Calculated properties

| crystal | space group | case | functional | result | measured |
|---|---|---|---|---|---|
| ZnTe | P6422 | molybdenum at the zinc position, 1 in 12 | evGW0@r2SCAN | calculated max. energy gap near EF 0.546 eV; calculated energy gap between occupied and unoccupied states 0.546 eV | undoped ZnTe (F-43m): band gap = 2.26 eV (bulk) |
| HP2-SiS2 | P21/c | ruthenium at the silicon position (site 1 of 3), 1 in 12 | HSE06 | calculated max. energy gap near EF 1.824 eV; calculated energy gap between occupied and unoccupied states 1.824 eV | - |
| LiK2BO3 | C2 | neutral hydrogen interstitial, 28-atom cell | DSH | calculated max. energy gap near EF 4.423 eV; calculated energy gap between occupied and unoccupied states 2.995 eV; net spin magnetization integrated over the cell 1 Bohr magnetons; largest atomic spin magnetic moment 0.157 Bohr magnetons | - |
| SnCdCu2Te4 | I-42m | - | HLE17 | calculated max. energy gap near EF 0.968 eV; calculated energy gap between occupied and unoccupied states 0.259 eV | - |
| MnCsO6At | P312 | neutral interstitial cesium, 27-atom cell | BEEF-vdW | calculated max. energy gap near EF 0.512 eV; calculated energy gap between occupied and unoccupied states 0.000 eV | - |
| GaIn5P6 | P1 | silicon at the phosphorus position (site 2 of 3), 1 in 18 | HSE06 | calculated max. energy gap near EF 1.339 eV; calculated energy gap between occupied and unoccupied states 0.000 eV | - |
| zinc-blende BP | F-43m | Bi substituting for P, 1 in 27 | SCAN+rVV10 | calculated max. energy gap near EF 1.313 eV; calculated energy gap between occupied and unoccupied states 1.313 eV | undoped BP (adamantine, F-43m): band gap = 2.0 eV (300 K) |
| Cd5Zn2Te7 | R3m | Se substituting for Te (site 5 of 7), 1 in 21 | PBEsol | calculated max. energy gap near EF 0.612 eV; calculated energy gap between occupied and unoccupied states 0.612 eV | - |